{"compound": "amorphous In-Zn-O with In:Zn = 1:1", "system": "O atom (bonded to 2 In and 2 Zn at 1.94 to 2.36 Å), defect-free, melt-quenched sample 4", "method": "r²SCAN with semicore states", "remark": "such values missed their lab check; a learned potential made the glass", "NQCC C_Q for ¹⁷O [MHz]": -1.64}
{"compound": "bare TiN(100) surface", "system": "reaction Ru(EtCp)2 → C14H17Ru* + H* (by C-H scission, on the surface's metal atoms; Ru(EtCp)2 = bis(ethylcyclopentadienyl)ruthenium) at a full inhibitor layer of N,N-dimethylaniline (bound by PhNMe2 → C8H10N* + ½ H2; 2.2 per nm²), less one molecule per cell,, at a gas pressure of 10 Pa, in a 1.78 nm² simulation cell", "method": "transition-state theory on optB88-vdW//r²SCAN+rVV10", "remark": "not checked against measurements; a higher saddle may lie on the way; an unconfirmed saddle; assumes that the H is carried off; its electronic state is in doubt; with estimated vibrations", "log10(net TOF / s⁻¹) at 150 °C, without competing reactions": -16.5, "log10(net TOF / s⁻¹) at 250 °C, without competing reactions": -11.1, "log10(net TOF / s⁻¹) at 350 °C, without competing reactions": -9.2}
{"compound": "gaseous Ge(NHMe)", "system": "name: (methylamido)germanium", "method": "ωB97M-V//ωB97X-D3(BJ)", "remark": "not checked against measurements", "AIE [eV]": 6.58}
{"compound": "amorphous InGaZnO_x (In/Ga/Zn molar ratio 5/1/3)", "system": "O atom (bonded to 3 In; to 3 In and 1 Ga without the defect; 3.17 Å from the defect) at an O vacancy holding one H (charge +1; as H on metal; the missing O was bonded to 3 In and 1 Zn; nearest metals In at 1.9 Å, In at 2.5 Å, In at 2.5 Å, Zn at 2.6 Å and In at 3.3 Å)", "method": "LAK on r²SCAN geometries", "remark": "such values missed their lab check; a learned potential made the glass; includes a lasting rearrangement of the glass", "NQCC C_Q for ¹⁷O [MHz]": 3.14}
{"compound": "solid Ga(C9H19N)(C3HF6O)3 (C9H19N has SMILES CC1(C)CCCC(C)(C)N1, C3HF6O has SMILES [O-]C(C(F)(F)F)C(F)(F)F)", "system": "P21/c molecular solid, 4 f.u. in each primitive cell, hypothetical packing borrowed from the analogous indium compound", "method": "rev-vdW-DF2", "remark": "this method missed its lab check on differences between like compounds; this functional's sublimation energies depend on the pseudopotentials", "sublimation energy excluding zero-point and thermal contributions [kJ/mol]": 135.9, "molar enthalpy of sublimation at T = 298 K, taken as the electronic sublimation energy minus 2RT [kJ/mol]": 130.9, "rigid-molecule static sublimation energy (in-crystal molecular geometry) [kJ/mol]": 141.8, "negative of the intramolecular strain energy in the crystal [kJ/mol]": -5.9}
{"compound": "dissociation step *CHCHC → *CHC + *CH on the (111) facet of Rh", "method": "RPBE//rev-vdW-DF2", "remark": "not checked against measurements", "surface reaction energy ΔE, each adsorbate in its own cell [eV]": -0.01}
{"compound": "F atom loss from gaseous FeF₂ to form FeF", "method": "r²SCAN-D4//ωB97X-D3(BJ)", "remark": "not checked against measurements; a ground state's spin is unsure", "bond dissociation energy at 0 K [eV]": 5.75}
{"compound": "amorphous In-Ga-O with In:Ga = 1:1", "system": "O atom (of a hydroxyl; neighbours Ga at 1.93 Å (which has 5 O), In at 2.12 Å (5 O); H at 0.993 Å; 0.99 Å from the defect) at interstitial H (charge +1; as a hydroxyl; nearest metals Ga at 2.4 Å, In at 2.6 Å, In at 2.6 Å, In at 2.9 Å and In at 3.2 Å)", "method": "r2SCAN", "remark": "not checked against measurements; a learned potential made the glass; without the cell's charged background, about 0.2 eV higher per unit of positive charge; with the core hole its sign may differ", "initial-state O 1s binding energy relative to the average for oxygen in the defect-free film [eV]": 1.02, "change in the atom's initial-state O 1s binding energy on introducing the defect [eV]": 1.49}